Simulation summary

orthorhombic zirconium disilicide (Cmcm), Si-site Al, Si site, Wyckoff 4c, nearest neighbor Si, d$_{NN}$ = 2.39 Å by RPBE (remark: not checked against measurements) → formation energy relative to the most stable Al site in the extreme Zr-rich limit, where a native defect has zero formation energy 0.28 eV, formation energy relative to the most stable Al site in the extreme Si-rich limit, where a native defect has zero formation energy 0.48 eV, ΔE$_{f}$ relative to the most stable Al site (midpoint chemical potentials) 0.28 eV
orthorhombic titanium disilicide (Cmcm), Si-site Al, Si site, Wyckoff 4c, nearest neighbor Si, d$_{NN}$ = 2.51 Å by DFT-r2SCAN (remark: not checked against measurements) → formation energy relative to the most stable Al site in the extreme Ti-rich limit, where a native defect has zero formation energy 0.00 eV, formation energy relative to the most stable Al site in the extreme Si-rich limit, where a native defect has zero formation energy 0.00 eV, ΔE$_{f}$ relative to the most stable Al site (midpoint chemical potentials) 0.00 eV
tetragonal tungsten silicide (I4/mmm), Si-site Al by RPBE (remark: not checked against measurements) → formation energy relative to the most stable Al site in the extreme W-rich limit, where a native defect has zero formation energy 0.00 eV, formation energy relative to the most stable Al site in the extreme Si-rich limit, where a native defect has zero formation energy 0.61 eV, ΔE$_{f}$ relative to the most stable Al site (midpoint chemical potentials) 0.00 eV
NbSi2 (P6222), Al on Nb's site by DFT-r2SCAN (remark: not checked against measurements) → formation energy relative to the most stable Al site in the extreme Nb-rich limit, where a native defect has zero formation energy 5.11 eV, formation energy relative to the most stable Al site in the extreme Si-rich limit, where a native defect has zero formation energy 0.00 eV, ΔE$_{f}$ relative to the most stable Al site (midpoint chemical potentials) 1.71 eV